Calculated properties

Task: estimate the r2SCAN+rVV10 result for a free-standing (100) slab of polar orthorhombic (Pca21) Hf0.5Zr0.5O2 with 6 cation layers (P ∥ c, alt. Hf/Zr planes, O swapped for 2 F on both sides, 2× per side per 26 Å²) (remark: not checked against measurements).
Answer: cation layer 1 effective coordination number (layers numbered from the +P face) 6.6, cation layer 2 effective coordination number (layers numbered from the +P face) 6.8, cation layer 3 effective coordination number (layers numbered from the +P face) 6.8, cation layer 4 effective coordination number (layers numbered from the +P face) 6.8, cation layer 5 effective coordination number (layers numbered from the +P face) 6.8 and cation layer 6 effective coordination number (layers numbered from the +P face) 6.5

Q: What does r2SCAN+rVV10 give for a free-standing (101) slab of polar orthorhombic (Pca21) HfO2 with 4 cation layers (bare slab, polar direction along c) (remark: not checked against measurements)?
A: The cation layer 1 effective coordination number (layers numbered from the +P face) is 5.3, the cation layer 2 effective coordination number (layers numbered from the +P face) is 6.6, the cation layer 3 effective coordination number (layers numbered from the +P face) is 6.3 and the cation layer 4 effective coordination number (layers numbered from the +P face) is 5.0.

Q: What does r2SCAN+rVV10 give for an m-ZrO2 (100) slab in vacuum (P21/c, 3 cation layers) (zero adsorbate coverage) (remark: not checked against measurements)?
A: The layer-resolved ECoN, cation layer 1 from the higher-E_vac surface is 5.3, the layer-resolved ECoN, cation layer 2 from the higher-E_vac surface is 6.6 and the layer-resolved ECoN, cation layer 3 from the higher-E_vac surface is 4.5.

Task: estimate the r2SCAN+rVV10 result for a freestanding anatase-phase (I41/amd) TiO2 nanosheet with (112) faces and 6 cation layers (pristine surfaces, ε_biaxial = +2%) (remark: not checked against measurements).
Answer: effective coordination number in cation layer 1 from the surface, averaged over both faces 4.1, effective coordination number in cation layer 2 from the surface, averaged over both faces 5.9 and effective coordination number in cation layer 3 from the surface, averaged over both faces 5.9